Simulation summary

silver cobalt oxide (R-3m), [0001]–[11-20] shear strain: +1.5% by PET-OMat-S+D3(BJ) (machine-learned potential) => lowest zone-center optical phonon frequency (negative if imaginary) 89.83 1/cm
R8 Si (R-3), -2% biaxial strain in the (0001) plane by GGA-PBE => elastic strain energy 9.142 meV per atom, mean in-plane normal stress in the tension-positive convention -4.063 GPa